Cu9In2Ge [#123]; PBEsol; V/N 13 Å3/atom
Au2InBi2 [P21/m]; SevenNet-0 (machine-learned potential) (remark: doubtful: it relaxed to a cell whose proportions differ from the given one's by over 8%); V/N 27 Å3/atom
GaNF [#12]; optB86b-vdW; V/N 19 Å3/atom
Nb5C4N [#166]; r²SCAN+SOC; V/N 11 Å3/atom
ScFe2AlO6 [P4/mmm]; optPBE-vdW; V/N 10 Å3/atom
MoTiS2Te2 [#187]; rev-vdW-DF2; V/N 22 Å3/atom
MgHfPtZn [P42/mmc], +1.2% biaxial strain in the (001) plane; r²SCAN+rVV10; V/N 17 Å3/atom
Rb3PoF [#221]; HSE06; V/N 36 Å3/atom